Simulation summary

With hybrid DFT (HSE06), we obtain for an Al vacancy near the interface of SiO<sub>2</sub> deposited on the polar faces of Al<sub>0.25</sub>Ga<sub>0.75</sub>N (d = 3.1 Å from interface 1 on the Al<sub>0.25</sub>Ga<sub>0.75</sub>N side, metal-polar Al<sub>0.25</sub>Ga<sub>0.75</sub>N (0001) contacting SiO<sub>2</sub>, 4×N coordination) (remark: one site in one model; the defect moves or rebonds away from this site; not converged with the cell's size; an unsure charge correction; this method missed its lab check) an energy of the +4/+3 transition level relative to the valence-band edge of Al<sub>0.25</sub>Ga<sub>0.75</sub>N of 0.28 eV, a distance below the Al<sub>0.25</sub>Ga<sub>0.75</sub>N CBM of the Fermi level at which charge states +4 and +3 have equal formation energy of 3.44 eV, an E<sub>t</sub> − E<sub>v</sub> (+4/+3), a-SiO<sub>2</sub> of 1.21 eV and a (+4/+3) charge transition level below the CBM of amorphous SiO<sub>2</sub> of 6.26 eV.
Calculations on O on N's site with added H near the interface of Si3N4 on the polar faces of Al0.25Ga0.75N (4.1 Å from interface 1 on the Al<sub>0.25</sub>Ga<sub>0.75</sub>N side, metal-face Al<sub>0.25</sub>Ga<sub>0.75</sub>N(0001) in contact with Si<sub>3</sub>N<sub>4</sub>) with hybrid DFT (HSE06) (remark: one site in one model; the passivant doesn't stay bonded at the defect; its depth differs with its charge; this method missed its lab check) yield an energy of the +2/0 transition level relative to the valence-band edge of Al<sub>0.25</sub>Ga<sub>0.75</sub>N of 2.18 eV.